Calculated properties

## SnSSe-on-ZrSe$_{2}$ bilayer, AbC BcA stacked, with the SnSSe layer ordered S-Sn-Se upward, stacking written from the bottom layer up, anion sites capitalized, lattice mismatch fully accommodated by strain
optB86b-vdW results
remark: not checked against measurements; rough, as the gap is nearly or fully closed
electrostatic potential step (vacuum above minus below): 197.2 mV
interlayer shear mode of rigid layers: 12.8 cm-1
interlayer breathing mode of rigid layers: 30.5 cm-1

## the gas-phase protolysis NbF5 + CH3C(O)OH → Nb(CH3C(O)O)F4 + HF
ωB97X-D3(BJ) results
Nb-F distance (reacting bond in the first reactant): 1.87 Å
Nb-F Mayer bond order (reacting bond in the first reactant): 0.93
Hirshfeld charge on the Nb in the first reactant: 1.16 e
H-O distance (reacting bond in the second reactant): 0.97 Å
H-O Mayer bond order (reacting bond in the second reactant): 0.95

## Nb$_{4}$N$_{3}$ (I4/mmm), cadmium atom occupying a nitrogen lattice site, most stable of the symmetry-inequivalent sites, chemical-potential limits from the pure elements or the onset of spontaneous vacancies, other compounds neglected
PBEsol on r²SCAN geometries results
remark: not checked against measurements
solution energy (Nb-rich, Cd from bulk Cd): 6.98 eV
solution energy (N-rich, Cd from bulk Cd): 9.69 eV

## gaseous LaCl3(py)⁺, doublet, cation of: trichloro(pyridine)lanthanum
ωB97X-D3(BJ) results
zero-point energy: 2.564 eV

## monoclinic ZrO$_{2}$, chlorine atom occupying an oxygen lattice site paired with a niobium atom occupying a zirconium lattice site, charge 0, spin 1, on the O site with 3 Zr at a mean 2.09 Å, about C1 symmetry, nucleus: O with 3 Zr at 2.14 to 2.29 Å and 1 Nb at 2.23 Å, 2.23 Å from the atom with the most spin
PBEsol on HSE06 geometries results
isotropic ¹⁷O hyperfine coupling a: 1.30 MHz
axial ¹⁷O hyperfine coupling b (A∥ = a + 2b): 1.64 MHz
quadrupole coupling eQVzz/h of ¹⁷O: -1.65 MHz
net spin on the atom (in its Voronoi cell): 0.056 electrons

## amorphous In-Ga-Zn-O (In:Ga:Zn = 1:3:6), O atom (bonded to 1 Ga and 2 Zn; to 1 Ga and 3 Zn without the defect; 3.41 Å from the defect) at interstitial H (charge +1; as a hydroxyl; nearest metals Zn at 2.4 Å, Zn at 2.4 Å, Zn at 2.6 Å, Ga at 2.8 Å and Zn at 2.8 Å)
r2SCAN meta-GGA results
remark: such values missed their lab check; a learned potential made the glass; includes a lasting rearrangement of the glass; the sign means little, as η is near 1
quadrupole coupling C_Q of ¹⁷O: 4.76 MHz
field-gradient asymmetry η: 0.99

## the reaction Rh(EtCp)(cod)* → Rh(EtCp)* + cod* on Rh(211), cod: 1,5-cyclooctadiene
RPBE//rev-vdW-DF2 results
remark: an adsorbate's ring lies on the surface, and has nearly left its metal; the barrier may be far too high, as the path may not begin at the reactant's lowest pose; DFT didn't follow the whole path; the reactant is unbound in this method, so this means little
activation barrier from the adsorbed reactant: 0.39 eV

## the reaction SiH2Cl2* → SiH2Cl* + Cl* on Si-terminated C54-TiSi2(111) precovered with 10.3 CH3 per nm², 1.36 nm² cell
r²SCAN+rVV10//rev-vdW-DF2 results
remark: the same calculation in rev-vdW-DF2 missed its lab check on clean surfaces' barriers; the layer has a lower arrangement that the search missed; the surface itself rearranges; the layer rearranges into a lower form than its reference; may include a further rebuilding of the surface; the barrier may be too low, as DFT didn't follow the whole path
energy of the transition state relative to the gas-phase reactant: 1.99 eV

## bilayer of GaSe-type In2SeTe (Se-In-In-Te from the bottom) in AbbA AccA stacking, sites labeled bottom to top, uppercase for anions and lowercase for cations
optB86b-vdW results
remark: not checked against measurements
electrostatic potential step (vacuum above minus below): 595.2 mV

## layered hexagonal ZnO doped with 25 cat% Ca, held flat, epitaxially strained to the (0001) plane of the wurtzite phase at +2% biaxial strain, single Zn$_{36}$Ca$_{12}$O$_{48}$ SQS
DFT (PBEsol) results
remark: not checked against measurements
lattice constant a: 3.432 Å
lattice constant c: 4.755 Å

## 4H-SiC, aluminum atom occupying a silicon lattice site paired with a vanadium atom occupying a silicon lattice site, 4H polytype, charge -1, spin 1/2, on the hexagonal site of Si and the quasi-cubic site of Si, about Cs symmetry, nucleus: V with 4 C at 1.92 to 1.98 Å, part of the defect and with the most spin
DD-PBE0 on HSE06 geometries results
remark: not checked against measurements
quadrupole coupling eQVzz/h of ⁵¹V: -5.64 MHz

## intermediate state in Zn-Te bond cleavage by HBr(aq) in ZnTe modeled as the cluster Zn(OH)(H$_{2}$O)$_{2}$-TeH, 3 further explicit waters, etchant at 1 mol/L, its parts already together, a path on which the metal first binds the new group; at this point: with the bond whole and a new group other than water on the metal
ωB97M-V/SMD//B3LYP-D4 results
Zn-Te Wiberg bond order (bond to the leaving group): 0.40
intrinsic atomic orbital charge on the central Zn: 1.37 e
intrinsic atomic orbital charge on the leaving Te: -0.64 e
Zn-Br Wiberg bond order (new bond): 0.24

## wurtzite AlN (P6$_{3}$mc), gallium atom occupying an aluminum lattice site paired with a silicon atom occupying an aluminum lattice site, lowest-energy configuration for each charge state
DD-r²SCAN results
remark: not checked against measurements
lowest principal value of the elastic dipole (positive if it expands the crystal) (charge -1, Fermi level at the valence band top): 2.9 eV
middle principal value of the elastic dipole (positive if it expands the crystal) (charge -1, Fermi level at the valence band top): 8.0 eV
highest principal value of the elastic dipole (positive if it expands the crystal) (charge -1, Fermi level at the valence band top): 14.0 eV

## InN in the P63mc structure containing 8.9×10²⁰ selenium impurities per cubic centimeter on 2.78% of the nitrogen lattice positions, periodic charge-neutral doping, pristine r2SCAN lattice constants, SOC not included
TASK on r²SCAN geometries results
remark: the same calculation in HSE06 missed its lab check
rise of the absorption edge (undoped host with as many electrons in rigid bands): 1.693 eV
optical effective mass (undoped host with as many electrons in rigid bands): 0.390 m_e
unscreened plasma energy (undoped host with as many electrons in rigid bands): 1.77 eV

## reaction Ni(acac)2* → Ni(acac)* + acac* on Al/Ni-terminated NiAl(110) precovered with 7.3 CH3 per nm², 1.64 nm² cell, acac: acetylacetonate
RPBE//rev-vdW-DF2 results
remark: the layer rearranges into a higher form than its reference, and a lower one may exist; getting through the layer probably has a higher barrier; DFT didn't follow the whole path; it binds differently on the clean surface; the clean surface's value is doubtful
energy of the transition state less that on the clean surface, both relative to the gas: 2.08 eV

## first-order saddle point on the gas-phase ligand-exchange pathway from CuCl + GeH$_{4}$ to CuH + GeH$_{3}$Cl, S = 0 pathway
ωB97X-D3(BJ) results
Cu-Cl distance (breaking bond): 2.12 Å
Cu-Cl Mayer bond order (breaking bond): 0.78
Ge-H distance (breaking bond): 2.81 Å
Ge-H Mayer bond order (breaking bond): 0.09
Cu-H distance (forming bond): 1.49 Å
Cu-H Mayer bond order (forming bond): 0.85

## amorphous GeSe2, reaction Ge-Se + HF → Ge-F + H-Se of one molecule with one Ge-Se bond, at one 2.38 Å bond picked as typical, with the attacked Ge bonded to 4 Se, and the leaving Se to 2 Ge at an angle of 80° to the bond
r²SCAN+rVV10 results
remark: barely checked against measurements; a learned potential made the glass; probably about 0.2 eV too low, to judge by coupled cluster on molecules
transition-state energy (relative to the free gas and the empty glass): 0.92 eV
activation barrier (from the molecule's lowest state beside the bond): 1.29 eV

## amorphous Ga-Zn-O with Ga:Zn = 1:2, O atom (bonded to 1 Ga and 2 Zn; to 1 Ga and 3 Zn without the defect; 3.29 Å from the defect) at an O vacancy holding one H (charge +1; as H on metal; the missing O was bonded to 3 Ga; nearest metals Ga at 1.8 Å, Ga at 1.9 Å, Ga at 2.5 Å, Zn at 3.4 Å and Zn at 3.6 Å)
r2SCAN meta-GGA results
remark: not checked against measurements; a learned potential made the glass; includes a lasting rearrangement of the glass; without the cell's charged background, about 0.2 eV higher per unit of positive charge; with the core hole its sign may differ
initial-state O 1s binding-energy shift (relative to its element's mean in the defect-free film): -0.06 eV
initial-state O 1s binding-energy shift (relative to the same atom without the defect): -0.25 eV

## HfO2 (Pca21), Si on Hf's site next to a vacancy of Hf, charge -4, C1 symmetry, local vibrational mode: the 2nd highest of 3, mainly a stretch of O-Si
r2SCAN meta-GGA results
remark: its lab check passed, but had no case like this
isotope shift of the harmonic wavenumber (³⁰Si in place of ²⁸Si at the defect's Si): -8.7 cm-1
isotope shift of the harmonic wavenumber (¹⁸O in place of ¹⁶O at an O 1.65 Å from the defect's Si): -19.7 cm-1

## F out-diffusion at the Al/Co-terminated CoAl(110) surface, the most weakly bound atom of an adsorbed layer of 10.3 F atoms/nm² (7 per cell), with the others left on the surface, from its most stable site 2.15 to 4.3 Å deep to that on the surface
r²SCAN+rVV10 on rescaled rev-vdW-DF2 geometries results
remark: not checked against measurements; the slab may have a lower magnetic state; the saddle leads to a state with another adatom moved; not the effective barrier, as the route passes a lower minimum that would trap the atom
energy of the saddle point relative to the starting site (without zero-point energy): -0.02 eV

## fluorinated wurtzite ZnO(10$\bar{1}$0) with 11.9 F per nm², C atom (bonded to O and 2 C; one of 2 alike) of intact adsorbed acetylacetone (enol), coverage 0.75 × 10¹⁴ cm⁻²
r²SCAN on r²SCAN+rVV10 geometries results
remark: the surface is metastable, as it has a lower form; at best metastable, as a reacted form is lower; a bond of the surface opens
Bader charge of C (ground state): 0.74 e
range of the initial-state C 1s shifts over the like atoms (highest less lowest): 0.06 eV

## amorphous Ga-Zn-O with Ga:Zn = 1:1, Zn atom (bonded to 4 O; 2.80 Å from the defect) at interstitial H (charge +1; as a hydroxyl; nearest metals Zn at 2.5 Å, Ga at 2.5 Å, Ga at 2.5 Å, Ga at 2.6 Å and Zn at 2.8 Å)
LAK on r²SCAN geometries results
remark: such values missed their lab check; a learned potential made the glass; includes a lasting rearrangement of the glass
quadrupole coupling C_Q of ⁶⁷Zn: -12.2 MHz

## reaction CoI(CO)$_{3}$(g) → Co(CO)$_{3}$(g) + I(g)
CCSD(T)//ωB97X-D3(BJ) results
remark: not checked against measurements; some of this molecule's thresholds have a large triples correction; a ground state's spin is unsure; spin-contaminated
bond dissociation energy at 0 K: 2.37 eV

## gaseous As(SiH3), name: (silyl)arsenic
G0W0@ωB97X-D3(BJ)//ωB97X-D3(BJ) results
remark: not checked against measurements
binding energy of occupied level 7 (counted from the highest, with levels of like energy grouped): 18.9 eV
binding energy of occupied level 8 (counted from the highest, with levels of like energy grouped): 20.0 eV